Compound	Case	Method	Remark	Result
Sb in place of Si at the interface of NiSi(101) on Si(111)	0.97×10¹⁴ per cm²	r2SCAN meta-GGA	an idealized interface; this method failed its lab check	segregation energy (from the interior of Si) -0.88 eV; segregation energy (from the interior of NiSi) -1.31 eV; shift of the electron barrier (doped less clean) 0.01 eV
Pb(111) bonded to 4H-type SiC(10−10)	-	r2SCAN+rVV10	-	spacing 2.02 Å